Computed values

WTiSn2Se8 (space group C2/m)
functional: PET-OMAD-S (machine-learned potential)
volume: 24.5 Å³/atom

Pb2HgZnSe4 (space group Pm)
functional: PET-OMat-S (machine-learned potential)
volume: 32.9 Å³/atom

CsLiOsO4 (space group I-4)
functional: RPA@r2SCAN
remark: doubtful: it includes the strain energy of another functional's geometry
energy of formation: -1.43 eV/atom

Ru2BiO6 (space group P-31m, No. 162), +3% biaxial strain in the (0001) plane
functional: DFT-PBEsol
reflectance at 589 nm: 24.04 %
refractive index at 589 nm: 2.647
refractive index at 193 nm: 2.082
extinction coefficient at 193 nm: 1.610